Simulation summary

PbGe7SeTe7 [Cm, #8], uniaxial strain ε = -3% along [100] by DFT-PBEsol → electron effective mass 0.17 m0
C20H14N2S6 [P2_1/c, #14], under 1.5 GPa by HSE06+D3(BJ) (remark: without LO-TO splitting) → highest phonon wavenumber at q = 0 (without LO–TO splitting) 3235 cm^-1